Simulation summary

We ran PBEsol+SOC on orthorhombic intermetallic UGa in Cmmm (initial space group Cmmm) (remark: doubtful) and found that its largest single-site spin moment (m_max) is 0.867 μ_B.
When RaSrSTe in Cm is calculated with r²SCAN+SOC (remark: doubtful: it includes the strain energy of another functional's geometry), the formation energy from the elements is -2.13 eV/atom.
We ran hybrid DFT (HSE06) on orthorhombic In3Ga2As3Sb2 in Imm2 (uniaxially strained by +3% along [010], zero transverse strain) and found that its calculated energy gap is 0.00 eV.
When Ti4VIn3 in I4/mmm (+2% uniaxial strain along [100]) is calculated with r²SCAN+SOC, the DOS within ~0.2 eV of EF is 0.566 states/eV per atom, the elastic strain energy is 2.505 meV per atom and the applied uniaxial stress (σ > 0 for tension) is 2.007 GPa.
When RuCo3Ni2 in Amm2 is calculated with HISS, the net spin moment is 1.55 μB per atom.
When monoclinic zirconium tantalum tungsten carbide (ZrTa2WC4) in C2/m is calculated with DFT (r2SCAN), the DOS within ~0.2 eV of EF is 0.358 states/eV per atom.
We ran DFT (LDA) on monoclinic barium lead zirconium oxide (Ba2PbZr3O9) in C2 (+3.6% equibiaxial strain in (100), other strain components zero) and found that its harmonic mean of the directional hole effective masses is 1.465 mₑ.
We ran PET-OMAD-S+D3(BJ) (machine-learned potential) on Ga7As5Sb2 in R3m and found that its bulk modulus B0 is 64 GPa.
We ran HSE06+D3(BJ) on C3H6N8 in P-1 and found that its electron effective mass is 3.46 mₑ.
When tetragonal intermetallic Co4NiAl3 in P4mm is calculated with DFT (r2SCAN), the DOS within ~0.2 eV of EF is 0.471 states/eV per atom, the degree of spin polarisation around EF is -26.63 % and the largest single-site spin moment (m_max) is 2.038 μ_B.
We ran rSCAN on tetragonal lithium zinc aluminum selenide (LiZn2AlSe4) in I-4 and found that its electron effective mass is 0.19 mₑ.
We ran M06-SX on monoclinic titanium tantalum oxide (TiTaO4) in P2_1/c and found that its largest single-site spin moment (m_max) is 0.881 μ_B.
When CoPtGeSi in Pmc21 is calculated with DFT (PBEsol), the formation energy from the elements is -0.57 eV/atom.
We ran DFT (PBEsol) on rhombohedral InGa3Sb3As7 in R3m and found that its volume is 27.3 Å^3/atom.
We ran optB88-vdW on orthorhombic cesium lutetium cadmium selenide (CsLuCdSe3) in Cmcm and found that its volume is 31.1 Å^3/atom.
We ran PBEsol+D3(BJ) on trigonal rubidium thallium mercury antimonide (RbTlHg2Sb2) in P-3m1 (remark: doubtful: it includes the strain energy of another functional's geometry) and found that its formation energy from the elements is -0.12 eV/atom.